DFT results

According to r²SCAN, Ga-doped Si(001) with −1.5% applied strain in Br ambient (Δμ_Br = −0.55 eV) has an E$_{surf}$ of 0.915 J m-2, a threshold chemical potential for clearing of -1.05 eV, an average surface stress of 0.0148 N/m and a distance to the nearest phase transition of 0.48 eV.
According to r2SCAN, Ge-doped Si(001) with −4% applied strain in Sb ambient (Δμ_Sb = −0.42 eV) has an E$_{surf}$ of 0.844 J m-2, an average surface stress of -0.861 N/m, a distance to the nearest phase transition of 0.52 eV and an E$_{seg}$ of -0.0548 eV.